First-principles data

| Crystal | Space group | Functional | Average volume per atom [Å3/atom] |
|---|---|---|---|
| Ti2NbGe | P4/mmm | DFT-r2SCAN | 16 |